DD-PBE0 on HSE06 geometries predicts that the Al_Si–Fe_i center in Si (charge +1, spin 2, about Cs symmetry, nucleus: Si with 3 Si at 2.35 to 2.40 Å, 1 Al at 2.51 Å and 1 Fe at 2.61 Å, 2.61 Å from the atom with the most spin, mean of 2 alike) (remark: the isotropic part lacks core polarization) has an isotropic ²⁹Si hyperfine coupling a of -8.33 MHz and an axial ²⁹Si hyperfine coupling b (A∥ = a + 2b) of -3.49 MHz.